First-principles data

At the HSE06 level, Ba2STe (R-3m) shows a theoretical band gap Eg of 2.36 eV. At the PBEsol level, Fr3OI (P6_3/mmc) shows an incompressibility of 11 GPa.